According to r2SCAN+rVV10, NiAgBi2(0001) (space group P-3m1) (spin polarisation off) has an E_surf of 0.9 J/m2.

At the r²SCAN level, Ti3NbAl2C2(0001) (space group P3m1) shows an E_surf of 2.1 J/m2.

At the r²SCAN level, Li6PdZn2(11-20) (space group R-3m) shows an E_surf of 0.7 J/m2.

At the r2SCAN+rVV10 level, protactinium pentachloride(11-2) (space group C2/c) shows an E_surf of 0.2 J/m2.